| Crystal | Space group | Case | Theory | Result |
|---|---|---|---|---|
| niobium cobalt nickel silicide (Nb3CoNi2Si3) | #156 | under biaxial strain of +0.5% in the (0001) plane | DFT-r2SCAN | unit-cell parameter a 3.836 Å; c-axis length 10.61 Å; ρ 6.624 g/cm³; average distance from each atom to its closest neighbor 2.376 Å; shortest center-to-vertex distance in the Co coordination polyhedron 2.336 Å; longest Co bond length in the first coordination shell 2.473 Å |
| Zr4S2Se5Te | #156 | under biaxial strain of -0.5% in the (0001) plane | r2SCAN+D3(BJ) | unit-cell parameter a 3.756 Å; c-axis length 24.78 Å; ρ 5.218 g/cm³; average distance from each atom to its closest neighbor 2.660 Å; shortest center-to-vertex distance in the Te coordination polyhedron 2.895 Å; longest Te bond length in the first coordination shell 2.895 Å |
| Ti2W5 | Fmmm | -0.75% biaxial strain in the (001) plane | DFT-r2SCAN | unit-cell parameter a 3.146 Å; b 4.476 Å; c-axis length 31.58 Å; ρ 15.16 g/cm³; average distance from each atom to its closest neighbor 2.735 Å; shortest center-to-vertex distance in the Ti coordination polyhedron 2.735 Å |
| Ba3Sc4O9 | R-3 | -2% biaxial strain in the (0001) plane | DFT-PBEsol | unit-cell parameter a 5.642 Å; c-axis length 23.93 Å; ρ 5.558 g/cm³; strain along the (0001) plane normal 0.989 % |
| vanadium tungsten silicide (VW4Si3) | #140 | - | DFT-r2SCAN | unit-cell parameter a 9.613 Å; c-axis length 4.826 Å; ρ 12.97 g/cm³; average distance from each atom to its closest neighbor 2.507 Å |
| Rb2CuPo2 | #72 | under biaxial strain of +1% in the (001) plane | DFT-r2SCAN | unit-cell parameter a 7.693 Å; b 15.05 Å; c-axis length 7.073 Å; ρ 5.292 g/cm³; average distance from each atom to its closest neighbor 3.095 Å; shortest center-to-vertex distance in the Po coordination polyhedron 2.715 Å |
| WMnFeGa | P4222 | at 15 GPa | DFT-r2SCAN | unit-cell parameter a 5.751 Å; c-axis length 5.739 Å; ρ 12.75 g/cm³; average distance from each atom to its closest neighbor 2.479 Å; shortest center-to-vertex distance in the Mn coordination polyhedron 2.472 Å; longest Mn bond length in the first coordination shell 2.505 Å |
| TiHf2TaSi4 | Pmmm | +0.75% uniaxial strain along [100] | DFT-r2SCAN | unit-cell parameter a 3.749 Å; b 4.626 Å; c-axis length 7.499 Å; ρ 8.913 g/cm³; average distance from each atom to its closest neighbor 2.625 Å; shortest center-to-vertex distance in the Hf coordination polyhedron 2.692 Å |
| molybdenum tantalum sulfide (MoTaS4) | #187 | ε_[0001] = -0.5%, uniaxial | r2SCAN+rVV10 | unit-cell parameter a 3.254 Å; c-axis length 12.27 Å; ρ 5.980 g/cm³; average distance from each atom to its closest neighbor 2.437 Å; shortest center-to-vertex distance in the Mo coordination polyhedron 2.422 Å; longest Mo bond length in the first coordination shell 2.422 Å |
| strontium palladium zinc silicide (Sr2Pd4ZnSi3) | #115 | - | DFT-r2SCAN | unit-cell parameter a 4.350 Å; c-axis length 9.903 Å; ρ 6.651 g/cm³; average distance from each atom to its closest neighbor 2.643 Å |
| Ba-Bi compound BaBi2 | #11 | - | DFT-r2SCAN | unit-cell parameter a 5.305 Å; b 4.621 Å; c-axis length 9.650 Å; ρ 7.985 g/cm³; average distance from each atom to its closest neighbor 3.274 Å; interaxial angle β in the conventional cell 102.5 degrees |
| Ir-Co-Ni compound IrCo5Ni4 | #156 | 2.5 GPa | DFT-PBEsol | unit-cell parameter a 2.512 Å; c-axis length 19.87 Å; ρ 11.04 g/cm³; average distance from each atom to its closest neighbor 2.429 Å; shortest center-to-vertex distance in the Co coordination polyhedron 2.405 Å; longest Co bond length in the first coordination shell 2.558 Å |
| Ba-Ca-Rh-In compound BaCaRh4In2 | #10 | under biaxial strain of +1.2% in the (001) plane | DFT-r2SCAN | unit-cell parameter a 6.019 Å; b 4.673 Å; c-axis length 7.385 Å; ρ 6.870 g/cm³; average distance from each atom to its closest neighbor 2.714 Å; shortest center-to-vertex distance in the In coordination polyhedron 2.676 Å |
| Pd10Au2SeS | #139 | - | DFT-r2SCAN | unit-cell parameter a 5.641 Å; c-axis length 14.05 Å; ρ 11.65 g/cm³; average distance from each atom to its closest neighbor 2.564 Å; shortest center-to-vertex distance in the Se coordination polyhedron 2.508 Å; longest Se bond length in the first coordination shell 2.508 Å |
| Au3AgIn3Sb2 | C2221 | - | DFT-r2SCAN | unit-cell parameter a 6.669 Å; b 19.65 Å; c-axis length 6.599 Å; ρ 9.882 g/cm³; average distance from each atom to its closest neighbor 2.809 Å |
| Ga2Al2B3As7 | #160 | 5 GPa | DFT-r2SCAN | unit-cell parameter a 3.677 Å; c-axis length 64.32 Å; ρ 4.963 g/cm³; average distance from each atom to its closest neighbor 2.201 Å; shortest center-to-vertex distance in the Al coordination polyhedron 2.329 Å; longest Al bond length in the first coordination shell 2.422 Å |